Simulation summary

At the PET-OMAD-S (machine-learned potential) level, a neutral Al interstitial (Al(i)) in Al3InAg12 (P4/mmm) (32 atoms per supercell, pure elements as reference) shows a defect formation energy of 2.30 eV.
According to SCAN, a neutral N-on-S antisite defect (N(S)) in SnSc4N2S (P-6m2) (32 atoms per supercell, pure elements as reference) (remark: doubtful: it includes the strain energy of another functional's geometry) has a defect formation energy of 1.39 eV.
At the SCAN+rVV10 level, a neutral Al monovacancy (V(Al)) (site 3 of 4) in Al4In2N3P3 (P3m1) (48 atoms per supercell, pure elements as reference) (remark: doubtful: it includes the strain energy of another functional's geometry) shows a defect formation energy of 5.31 eV.
According to vdW-DF, a neutral F interstitial defect (F(i)) in rhombohedral lithium metaniobate (R3c) (40 atoms per supercell, pure elements as reference) (remark: doubtful: it includes the strain energy of another functional's geometry) has a defect formation energy of 0.49 eV.
At the DFT-r2SCAN level, a neutral Cu-on-Rh antisite defect (Cu(Rh)) in AlCuPdRh (F-43m) (32 atoms per supercell, pure elements as reference) shows a defect formation energy of 0.84 eV.
According to PET-OMat-S+D3(BJ) (machine-learned potential), a neutral Se monovacancy (V(Se)) (next to 2 Cd and 2 Zn) in ZnCd3Se2Te2 (Amm2) (32 atoms per supercell, pure elements as reference) has a defect formation energy of 2.78 eV.
At the DFT-r2SCAN level, a neutral Sc-on-In antisite defect (Sc(In)) in InCoIrSc (F-43m) (32 atoms per supercell, pure elements as reference) shows a defect formation energy of -1.00 eV.
According to DFT-r2SCAN, a neutral Ca interstitial (Ca(i)) in GaNi2Ca2C (Immm) (24 atoms per supercell, pure elements as reference) has a defect formation energy of 2.54 eV.
At the PET-OMat-S (machine-learned potential) level, a neutral Zn interstitial (Zn(i)) in Zn3AgBa2 (Fmmm) (24 atoms per supercell, pure elements as reference) (remark: doubtful) shows a defect formation energy of 0.75 eV.
According to r²SCAN+D4, a neutral In-on-Te antisite (site 2 of 3) in Ba2InTe4 (P21/m) (28-atom cell, from the pure elements) (remark: doubtful: it includes the strain energy of another functional's geometry) has a defect formation energy of 2.15 eV.
At the DFT-PBEsol level, a neutral Se interstitial (Se(i)) in TlYSeTe (P-6m2) (32 atoms per supercell, pure elements as reference) shows a defect formation energy of 0.63 eV.
At the DFT-HSE06 level, a neutral Cu vacancy (site 2 of 2) in Cu6InGa (P-6m2) (24-atom cell, from the pure elements) (remark: doubtful: it includes the strain energy of another functional's geometry) shows a defect formation energy of 0.64 eV.
According to DFT-PBEsol, a neutral N interstitial defect (N(i)) in WTa3 (P4/mmm) (W-rich environment, 32 atoms per supercell) has a defect formation energy of -2.12 eV.
According to DFT (LDA), a neutral Cs monovacancy (V(Cs)) in MnCuCs2Cl6 (I4/mmm) (30 atoms per supercell, pure elements as reference) (remark: doubtful: it includes the strain energy of another functional's geometry) has a defect formation energy of 4.61 eV.
At the SevenNet-0 (machine-learned potential) level, a neutral Cd-on-Te antisite defect (Cd(Te)) (next to 4 Hg) in Hg4CdTe5 (I-4) (30 atoms per supercell, pure elements as reference) shows a defect formation energy of 0.66 eV.
According to r²SCAN+D3(BJ), a neutral Li interstitial in HfNbPtS6 (P3m1) (36-atom cell, from the pure elements) has a defect formation energy of -2.09 eV.
According to BEEF-vdW, a neutral Cu monovacancy (V(Cu)) in Ga2CuSc2 (P4/mbm) (30 atoms per supercell, pure elements as reference) (remark: doubtful: it includes the strain energy of another functional's geometry) has a defect formation energy of 1.44 eV.
According to BEEF-vdW, a neutral N vacancy (site 3 of 3) in Ta4WC2N3 (P3m1) (40-atom cell, from the pure elements) (remark: doubtful: it includes the strain energy of another functional's geometry) has a defect formation energy of 3.96 eV.
According to SOGGA, a neutral Cu interstitial defect (Cu(i)) in RaB2PbO6 (R-3) (30 atoms per supercell, pure elements as reference) (remark: doubtful: it includes the strain energy of another functional's geometry) has a defect formation energy of 1.45 eV.
At the DFT-PBEsol level, a neutral W-on-Mo antisite defect (W(Mo)) in MoWSiGe3 (Amm2) (36 atoms per supercell, pure elements as reference) shows a defect formation energy of 0.59 eV.
At the PET-OMat-S (machine-learned potential) level, a neutral Mg-on-Sn antisite defect (Mg(Sn)) in SnYMg2N (P4/mmm) (30 atoms per supercell, pure elements as reference) shows a defect formation energy of 2.02 eV.
According to rMS-RPBEl, a neutral Cs interstitial (Cs(i)) in CsTe2O6 (Fd-3m) (36 atoms per supercell, pure elements as reference) (remark: doubtful: it includes the strain energy of another functional's geometry) has a defect formation energy of 2.28 eV.
At the r²SCAN+SOC level, a neutral La-on-Au antisite defect (La(Au)) in Au4LaCa3 (Im-3m) (32 atoms per supercell, pure elements as reference) (remark: doubtful: it includes the strain energy of another functional's geometry) shows a defect formation energy of 2.50 eV.
According to rSCAN, a neutral H interstitial in antifluorite Li2S (Fm-3m) (48-atom cell, S-rich) (remark: doubtful: it includes the strain energy of another functional's geometry) has a defect formation energy of 2.10 eV.
At the DFT-r2SCAN level, a neutral Sb monovacancy (V(Sb)) (next to 2 Ga and 2 In) in Ga3InAs2Sb2 (Pmm2) (32 atoms per supercell, pure elements as reference) shows a defect formation energy of 2.09 eV.
According to DFT-HSE06, a neutral P-on-Ga antisite defect (P(Ga)) (site 3 of 8) in Ga8P5As3 (P3m1) (48 atoms per supercell, pure elements as reference) (remark: doubtful: it includes the strain energy of another functional's geometry) has a defect formation energy of 3.03 eV.
At the PET-OMat-S (machine-learned potential) level, a neutral Ru-on-Al antisite defect (Ru(Al)) (next to 6 Al, 4 Cu and 4 Ru) in Al5CuCo2Ru2 (P4/mmm) (40 atoms per supercell, pure elements as reference) shows a defect formation energy of 1.76 eV.
According to AM05, a neutral Rh monovacancy (V(Rh)) in CuAuRh2Mg4 (R-3m) (32 atoms per supercell, pure elements as reference) (remark: doubtful: it includes the strain energy of another functional's geometry) has a defect formation energy of 0.76 eV.
At the MS1 level, a neutral H interstitial defect (H(i)) in Ga5NPAs3 (Cm) (30 atoms per supercell, pure elements as reference) (remark: doubtful: it includes the strain energy of another functional's geometry) shows a defect formation energy of -0.08 eV.
At the SOGGA level, a neutral Ti interstitial (Ti(i)) in TiZrBa2O6 (Fm-3m) (30 atoms per supercell, pure elements as reference) (remark: doubtful: it includes the strain energy of another functional's geometry) shows a defect formation energy of 4.15 eV.
At the DFT-PBEsol level, a neutral O interstitial defect (O(i)) in ZnTa8 (I4/mmm) (Zn-rich environment, 27 atoms per supercell) shows a defect formation energy of -3.66 eV.
According to DFT-PBEsol, a neutral O monovacancy (v(O)) (next to 1 V) in WV2HfO10 (P4) (28 atoms per supercell, pure elements as reference) has a defect formation energy of 3.76 eV.